FePt4Ni3 [P4mm] / PET-OMat-S (machine-learned potential) / second-order elastic constant C44: 105.8 GPa / Poisson's ratio (Voigt–Reuss–Hill average): 0.276 / polycrystalline longitudinal elastic wave velocity v_l: 4.140 km/s / speed of sound (shear waves, polycrystal): 2.304 km/s / Debye temperature from elastic constants: 322.2 K
InGa3S4 [P3m1] / PBE+D4 / orientationally averaged effective hole mass (harmonic average): 0.374 mₑ
B2 RuAl, under biaxial strain of +3% in the (001) plane / PBEsol / softest optical mode frequency at q = 0 (negative if unstable): 294.3 cm-1
cubic PbTiO3 [Pm-3m] / B3LYP / calculated direct gap E_g,dir: 3.104 eV
AlBNAs [P-6m2] / PBE+D3 (remark: without LO-TO splitting) / highest Γ-point phonon frequency: 954 cm-1
Ni3O4 [Fd-3m], +3.6% shear strain between [001] and [110] / CHGNet 0.3.0 (machine-learned potential) / E_strained − E_unstrained: 0.317 meV per atom / shear component of the stress tensor: 1.149 GPa
AuO2 [Fd-3m] / PBE (remark: doubtful) / near-Fermi-level density of states (DOS, window half-width ≈ 0.4 eV): 0.888 states/eV per atom
B2AlAs3 [Imm2] / LDA (VWN) / orientationally averaged effective hole mass (harmonic average): 0.243 mₑ
NbMoAl10 [R-3], -3% uniaxial deformation along [0001], cell otherwise fixed / PBEsol / calculated E_gap: 0.00 eV
W2Mo2Se7Te [P3m1], under biaxial strain of -4.5% in the (0001) plane / PBE+D3(BJ) / unit cell dimension a: 3.156 Å / unit-cell edge length c: 26.27 Å / mass per unit volume: 9.086 g/cc / average nearest-neighbor distance: 2.525 Å / shortest center-to-vertex distance in the Mo coordination polyhedron: 2.497 Å / distance from Mo to its farthest first-shell neighbor: 2.689 Å
NaLaAl2As2 [Pm] / PET-OMAD-S (machine-learned potential) / softest optical mode frequency at q = 0 (negative if unstable): 80.00 cm-1
MgCdPb2O6 [R3] / PBE / mass per unit volume: 7.967 g/cc / average nearest-neighbor distance: 2.153 Å / unit cell dimension a: 5.626 Å / unit-cell edge length c: 14.76 Å / mean Pb-site bond distance (CN = 6): 2.222 Å